An In atom (neighbours O at 2.15, 2.18, 2.21, 2.24, 2.28 and 2.28 Å; nearest metal Zn at 3.00 Å) in a-In-Zn-O (cation ratio In:Zn = 1:2) (defect-free, quenched sample 5) was studied in HSE06 ΔSCF on r2SCAN geometries (remark: not checked against measurements; a learned potential made the glass), where its indium 3d core-level binding energy minus its mean value in the film without defects equals 0.03 eV.
Within HSE06 ΔSCF, a Ge atom (bonded to 1 F at 1.72 Å, 1 O at 1.85 Å and 2 Ge at 2.46 to 2.50 Å; bonded to the added F; 0.6 Å into the Ge from the interface) at a Ge dangling bond (backed by two Ge and one O) with added F (charge 0; 0.2 Å into the amorphous HfO2 from the interface) in a stack of Ge(001) with an overlayer of HfO<sub>2</sub> (remark: atoms' shifts narrowly missed their lab check; one small model of the interface) is found to have a ΔBE(Ge 2p) vs. the interior mean of defect-free Ge of 1.38 eV.
Within harmonic transition-state theory on rev-vdW-DF2, the reaction O2* → 2 O* on Ru(10-15) precovered with 0.6 cymene per nm² (1.69 nm² cell, cymene: p-cymene) (remark: this method missed its lab check on clean surfaces' barriers; an adsorbed state may be short-lived; it may split as it lands; the search may have missed a lower arrangement of the layer) is found to have a base-10 logarithm of the forward reaction rate constant in s⁻¹ at 200 °C of 11.1, a base-10 logarithm of the forward reaction rate constant in s⁻¹ at 300 °C of 11.5 and a base-10 logarithm of the forward reaction rate constant in s⁻¹ at 400 °C of 11.7.
The point defect Ni<sub>Al</sub> in ordered Ga<sub>0.5</sub>Al<sub>0.5</sub>Sb (P-4m2) (an ordered alloy, with the pure elements as reservoirs) was studied in rev-vdW-DF2 with HSE06 band edges (remark: not checked against measurements), where its formation energy ΔE<sub>f</sub> with the Fermi level at the center of the bandgap equals 1.38 eV and its most stable charge state with the Fermi level at midgap equals -1 e.
Within r2SCAN+rVV10//rev-vdW-DF2, SiH<sub>2</sub>F<sub>2</sub>* scission to SiHF<sub>2</sub>* + H* on Si-terminated ZrSi<sub>2</sub> (021) (axis convention c < a < b) (remark: not checked against measurements) is found to have a reaction energy relative to isolated adsorbed species, without coadsorbate interactions of -1.29 eV.
Within r²SCAN, the 12 O atoms (those within 4 Å of the defect) at interstitial H (charge -1; as H on metal; nearest metals Ga at 1.5 Å, Ga at 2.6 Å, Ga at 2.6 Å, In at 2.9 Å and Zn at 3.2 Å) in amorphous In-Ga-Zn oxide (In:Ga:Zn = 1:4:1) (remark: not checked against measurements; a learned potential made the glass; usually not the lowest form at this charge; includes a lasting rearrangement of the glass; without the cell's charged background, about 0.2 eV higher per unit of positive charge) is found to have an initial-state contribution to the mean oxygen 1s binding-energy shift from the same atoms in the absence of the defect of -0.03 eV.
The La<sub>Al</sub>-Va<sub>O</sub> complex in α-Al<sub>2</sub>O<sub>3</sub> (R-3c) (net spin 1 μB at charge -1 and 0 μB at charge -2) was studied in HSE06 (remark: the spin is unsure), where its charge-state transition level (2−/−) referenced to the VBM equals 7.91 eV and its charge-state transition level (2−/−) under the CBM equals 0.20 eV.
Within LAK with a full core hole on r2SCAN geometries, an O atom (neighbours Ga at 1.93 Å (which has 4 O), Zn at 1.94 Å (4 O), Ga at 2.00 Å (3 O), Zn at 2.07 Å (4 O); 1.7 Å from the defect) at an O vacancy (charge 0; the missing O was bonded to 2 Ga and 1 Zn; nearest metals Ga at 1.4 Å, Zn at 1.8 Å, Ga at 2.0 Å, Zn at 3.1 Å and Zn at 3.2 Å) in a-Ga-Zn-O (cation ratio Ga:Zn = 1:1) (1 eV broadening, energy scale calibrated to ZnO's measured peak) (remark: not checked against measurements; a learned potential made the glass) is found to have a X-ray absorption cross-section σ at O K-edge peak 1 of 3 of 1.05 Mb, a X-ray absorption cross-section σ at the 2nd of 3 O K-edge peaks of 1.06 Mb and an absolute height of the 3rd of 3 oxygen K-edge absorption peaks of 0.54 Mb.
Within PBEsol, isolated Nb(ads) at step B (triangular microfacet) of Ir(111) (remark: the same calculation in r2SCAN+rVV10 missed its lab check on barriers) is found to have an E<sub>a</sub> for hopping on the upper terrace of 0.484 eV, a hopping activation energy along the base of the step of 0.736 eV, a descent saddle-point energy for the hop mechanism, relative to the upper-edge adsorption site of 0.838 eV, an Ehrlich-Schwoebel (ES) barrier, hopping mechanism, as descent saddle minus terrace saddle of 0.463 eV, an activation energy for step descent via the exchange mechanism, starting at the upper edge of 0.501 eV and an ESB for descent by exchange (descent transition state relative to terrace transition state) of 0.125 eV.
Within PBEsol, the solute Ge on the (111) surface of Cu (Fm-3m) (unreconstructed, with the B step (close-packed, with a triangular microfacet), on the vicinal (332) surface with terraces 11.7 Å wide, one Ge per 7.6 Å of step, with Ge in place of a top-layer Cu atom at the step's foot) is found to have a height h above the ideal (unrelaxed) step edge of -1.95 Å, a lateral offset from the unrelaxed step edge toward the lower terrace of 0.90 Å and a nearest Ge–Cu separation of 2.46 Å.
Within HSE06 (relaxed in HSE06), interstitial H in a non-crystalline In-Sn-Zn mixed oxide (In:Sn:Zn = 4:1:1 by moles of metal) (remark: a learned potential made the glass; not checked against measurements; in r2SCAN it would probably ionise first at some sites; a larger cell would probably lower r2SCAN's barrier at some sites) is found to have a standard deviation over sites of the lowest single-hop migration barrier for H moving between metal atoms, charge state -1 of 0.29 eV.
The Sc<sub>Ga</sub>-N<sub>i</sub> complex in wurtzite GaN (P6<sub>3</sub>mc) (charge -1, atom: N with 1 N at 1.45 Å, 2 Ga at 1.80 to 2.17 Å and 1 Sc at 1.99 Å, part of the defect) was studied in HSE06 ΔSCF on r2SCAN geometries (remark: such values missed their lab check), where its N 1s XPS chemical shift relative to the defect-free host equals -1.09 eV.